At the HSE06 level, molybdomenite (PbSeO₃) shows a theoretical lowest direct bandgap of 4.17 eV. In the lab, it shows a band gap of 3.17 eV.